{"formula": "bilayer of α-In2Se3-type Ga2Te3 (fourfold side down) on α-In2Se3-type Ga2Te3 (fourfold side up) midway between AcBbA BaAcB and AcBbA CbBaC stacking", "case": "sites labeled bottom to top, uppercase for anions and lowercase for cations", "xc": "rev-vdW-DF2", "remark": "not checked against measurements; rough, as the gap is nearly or fully closed; a layer's own planes slip at some shifts, so it may keep its form only by symmetry; sensitive to the choice of valence shells", "energy relative to AcBbA BaAcB stacking [meV per unit cell]": 16.99, "interlayer gap Δz between the interfacial atomic planes [Å]": 3.548}